{"formula": "V3Mo3Ge2", "sg": "R32, no. 155", "xc": "r²SCAN", "number of 4p electrons per germanium atom in filled states": 3.0, "occupied Ge 4p band centre relative to E_F [eV]": -4.04}
{"formula": "RhZn2Ga", "sg": "P6_3/mmc, no. 194", "xc": "r²SCAN", "number of 4d electrons per rhodium atom in filled states": 8.7, "occupied Rh 4d band centre relative to E_F [eV]": -2.69, "number of 3d electrons per zinc atom in filled states": 10, "occupied Zn 3d band centre relative to E_F [eV]": -7.32, "number of 4s electrons per gallium atom in filled states": 1.4, "occupied Ga 4s band centre relative to E_F [eV]": -6.84}
{"formula": "C10H12Br8MnN6", "sg": "P-1, no. 2", "xc": "r2SCAN+rVV10", "number of 1s electrons per hydrogen atom in filled states": 0.5, "normalized first moment of the occupied H 1s projected density of states about the VBM [eV]": -8.06, "number of 4p electrons per bromine atom in filled states": 5.3, "normalized first moment of the occupied Br 4p projected density of states about the VBM [eV]": -2.45}
{"formula": "ScHf2Cu4Si4", "sg": "Immm, no. 71", "xc": "r²SCAN", "number of 3d electrons per scandium atom in filled states": 2.0, "occupied Sc 3d band centre relative to E_F [eV]": -2.36, "number of 5d electrons per hafnium atom in filled states": 3.3, "occupied Hf 5d band centre relative to E_F [eV]": -3.35, "number of 3d electrons per copper atom in filled states": 9.7, "occupied Cu 3d band centre relative to E_F [eV]": -4.36}
{"formula": "Na3VO2(HIO6)·5H2O", "sg": "P-1, no. 2", "xc": "r2SCAN+rVV10", "number of 2p electrons per oxygen atom in filled states": 5.0, "normalized first moment of the occupied O 2p projected density of states about the VBM [eV]": -2.43}
{"formula": "AgCu3Cr4O12", "sg": "Im-3, no. 204", "xc": "r2SCAN+U", "number of 4d electrons per silver atom in filled states": 9.8, "occupied Ag 4d band centre relative to E_F [eV]": -1.82, "number of 3d electrons per copper atom in filled states": 9.1, "occupied Cu 3d band centre relative to E_F [eV]": -4.41, "number of 3d electrons per chromium atom in filled states": 4.0, "occupied Cr 3d band centre relative to E_F [eV]": -3.17}
{"formula": "C23H13Cl2NO", "sg": "P-1, no. 2", "xc": "r2SCAN+rVV10", "number of 2p electrons per carbon atom in filled states": 2.7, "normalized first moment of the occupied C 2p projected density of states about the VBM [eV]": -5.38, "number of 1s electrons per hydrogen atom in filled states": 0.7, "normalized first moment of the occupied H 1s projected density of states about the VBM [eV]": -6.52, "number of 2p electrons per oxygen atom in filled states": 4.6, "normalized first moment of the occupied O 2p projected density of states about the VBM [eV]": -5.45}
{"formula": "lanthanum fluoroselenide", "sg": "P-6m2, no. 187", "xc": "r²SCAN", "number of 5d electrons per lanthanum atom in filled states": 1.4, "normalized first moment of the occupied La 5d projected density of states about the VBM [eV]": -3.25, "number of 4f electrons per lanthanum atom in filled states": 0.2, "normalized first moment of the occupied La 4f projected density of states about the VBM [eV]": -2.44, "number of 4p electrons per selenium atom in filled states": 4.7, "normalized first moment of the occupied Se 4p projected density of states about the VBM [eV]": -1.26}